SOGGA gives baddeleyite-type TaNO a formation energy of -2.03 eV per atom.

BEEF-vdW predicts that Sc$_3$La$_3$As$_2$S (No. 8) has a formation energy of -1.05 eV per atom.

PET-MAD-S 1.6 (machine-learned potential) predicts that Zr$_7$HfSi$_8$ (No. 8) has a formation energy of -0.98 eV per atom.

r2SCAN gives Co5 Nb5 Pt1 Ru1 (Imm2) a formation energy of -0.16 eV per atom.

PBEsol gives RhPtPd2Ga2 (Pmc21) a formation energy of -0.59 eV per atom.

MACE-MPA-0 (machine-learned potential) gives Ga$_2$PAs (No. 26) a formation energy of -0.39 eV per atom.

r2SCAN+SOC predicts that TaGeSb (No. 129) (remark: doubtful: it includes the strain energy of another functional's geometry) has a formation energy of -0.20 eV per atom.

r2SCAN+SOC gives TaZr$_2$Si$_2$ (No. 127) a formation energy of -0.89 eV per atom.

HSE06 gives Au$_2$MgCa (No. 166) (remark: doubtful: it includes the strain energy of another functional's geometry) a formation energy of -0.64 eV per atom.

LDA gives MgGe$_2$I$_6$ (No. 12) (remark: doubtful: it includes the strain energy of another functional's geometry) a formation energy of -0.93 eV per atom.

BLYP gives TiWHf$_2$O$_8$ (No. 44) (remark: doubtful: it includes the strain energy of another functional's geometry) a formation energy of -3.09 eV per atom.

N12 gives Li$_5$SbO$_5$ (No. 12) a formation energy of -1.86 eV per atom.

r2SCAN predicts that In$_2$Au$_2$Mg$_3$Ge$_2$ (No. 8) (remark: doubtful: it includes the strain energy of another functional's geometry) has a formation energy of -0.23 eV per atom.

MS1 gives SnGa$_3$Pd (No. 11) (remark: doubtful: it includes the strain energy of another functional's geometry) a formation energy of -0.28 eV per atom.

LDA predicts that Mg4Zn3O7 (Imm2) (remark: doubtful: it includes the strain energy of another functional's geometry) has a formation energy of -2.56 eV per atom.

MS-B86bl predicts that AlTa$_2$C (No. 160) (remark: doubtful: it includes the strain energy of another functional's geometry) has a formation energy of -0.53 eV per atom.

r2SCAN gives Co3Pt4Ni (I4/mmm) a formation energy of -0.15 eV per atom.

LDA gives HgCdSSe (No. 8) (remark: doubtful: it includes the strain energy of another functional's geometry) a formation energy of -0.43 eV per atom.

r2SCAN+SOC gives Sc6AsS5 (C2/m) a formation energy of -2.07 eV per atom.

r2SCAN predicts that HgCu$_2$SiS$_4$ (No. 121) has a formation energy of -0.50 eV per atom.

PBEsol predicts that NbLu$_2$LaO$_7$ (No. 63) has a formation energy of -3.42 eV per atom.

LDA predicts that Cu$_2$AgMg$_3$ (No. 123) (remark: doubtful: it includes the strain energy of another functional's geometry) has a formation energy of -0.10 eV per atom.

PBEsol predicts that BiTiO$_4$ (No. 63) has a formation energy of -2.00 eV per atom.

r2SCAN+D3(BJ) predicts that a nanosheet of Ti$_2$Hf$_3$Se$_8$Te$_2$ (No. 8) (1L nanosheet) has a formation energy of -1.24 eV per atom.